Ni2NdSb2 in I4/mmm, tetragonal by r²SCAN, for the best-conducting or the mean polarisation (remark: above a zero of ε1 at 2.49 eV that is too damped to count) => energy of the lowest plasmon for the best-conducting or the mean polarisation 15.51 eV